First-principles data

HSE06 gives the complex formed by substitutional silicon on the indium site and antisite phosphorus on the indium sublattice in zinc-blende indium(III) phosphide (charge +2, spin 1/2, about Cs symmetry, nucleus: In with 4 P at 2.54 to 2.62 Å, 2.62 Å from the atom with the most spin, mean of 2 alike) (remark: the isotropic part lacks core polarization) a principal ¹¹⁵In hyperfine value (smallest in size) of -52.7 MHz, a principal ¹¹⁵In hyperfine value (middle in size) of -54.9 MHz and a principal ¹¹⁵In hyperfine value (largest in size) of -56.6 MHz.
HSE06 predicts that Rh on In's site in bixbyite In2O3 (Ia-3) (charge +1, spin 1/2, on the In site with 6 O at a mean 2.18 Å, about Ci symmetry, nucleus: In with 6 O at 2.13 to 2.24 Å, 3.34 Å from the atom with the most spin, mean of 2 alike) (remark: the isotropic part lacks core polarization) has a principal ¹¹⁵In hyperfine value (smallest in size) of -9.56 MHz, a principal ¹¹⁵In hyperfine value (middle in size) of -10.5 MHz and a principal ¹¹⁵In hyperfine value (largest in size) of -10.6 MHz.
HSE06 predicts that the complex formed by the indium vacancy and substitutional nitrogen on the oxygen site in InGaZnO4 (IGZO) (P2/m, #10) (Ga and Zn ordered in rows, charge +1, spin 1/2, on the In site with 6 O at a mean 2.19 Å and the O site with 1 Ga and 3 In at a mean 2.15 Å, about C1 symmetry, nucleus: In with 6 O at 2.08 to 2.44 Å, 3.32 Å from the atom with the most spin) (remark: the isotropic part lacks core polarization) has a principal ¹¹⁵In hyperfine value (smallest in size) of 82.4 MHz, a principal ¹¹⁵In hyperfine value (middle in size) of 83.0 MHz and a principal ¹¹⁵In hyperfine value (largest in size) of 100 MHz.